First-principles data

When the point defect Ru_In in bixbyite In2O3 (space group Ia-3, no. 206) (charge +2, spin 3/2, on the In site with 6 O at a mean 2.18 Å, about S6 symmetry, nucleus: In with 6 O at 2.17 to 2.23 Å, 5.08 Å from the atom with the most spin, mean of 6 alike) is calculated with r2SCAN on HSE06 geometries (remark: the isotropic part lacks core polarization), the isotropic part of the ¹¹⁵In hyperfine interaction is -2.09 MHz and the ¹¹⁵In dipolar hyperfine coupling T (A∥ = A_iso + 2T) is 0.10 MHz.